Computed values

Within HSE06, an O vacancy with added S near the interface of amorphous HfO2 on amorphous SiO2 (1.2 Å into the amorphous HfO2 from interface 1) (remark: one site in one model; the defect moves or rebonds away from this site; includes a wider rearrangement of the stack; this method missed its lab check) is found to have a transition level above valence band of amorphous HfO2 (+4/0) of 2.10 eV.

Within r2SCAN on HSE06 geometries, Tc_Al in α-Al₂O₃ (R-3c) (charge +2, spin 1, about C1 symmetry, nucleus: O with 1 Tc at 1.85 Å and 3 Al at 1.90 to 2.12 Å, 1.85 Å from the atom with the most spin) is found to have a quadrupole coupling eQVzz/h of ¹⁷O of -2.51 MHz and a net spin on the atom (in its Voronoi cell) of 0.061 electrons.

Within LAK on r2SCAN geometries, an O atom (bonded to 1 In and 2 Ga; 2.47 Å from the defect) at an O vacancy (charge 0; the missing O was bonded to 2 In and 2 Ga; nearest metals Ga at 1.5 Å, In at 1.8 Å, In at 2.2 Å, Ga at 2.5 Å and Ga at 3.7 Å) in a-In-Ga-O (cation ratio In:Ga = 1:2) (remark: such values missed their lab check; a learned potential made the glass) is found to have a quadrupole coupling C_Q of ¹⁷O of 4.59 MHz.

Within PBEsol ΔSCF on HSE06 geometries, an O atom (bonded to 2 Si at 1.59 to 1.66 Å with an angle of 132°; 3.4 Å from the defect's centre; 1.3 Å into the amorphous SiO2 from the interface) at a Ge dangling bond (backed by three Si) (charge -1; 0.4 Å into the Si0.75Ge0.25 from the interface) in a stack of SiO2 on relaxed Si0.75Ge0.25(001) (remark: atoms' shifts narrowly missed their lab check; one small model of the interface; the alloy is an ordered stand-in) is found to have a core-level O 1s binding-energy shift (relative to the mean line inside the amorphous SiO2 without the defect) of -1.56 eV, an initial-state part of the O 1s shift (relative to the mean line inside the amorphous SiO2 without the defect) of -0.78 eV and a final-state (screening) part of the O 1s shift (relative to the mean line inside the amorphous SiO2 without the defect) of -0.78 eV.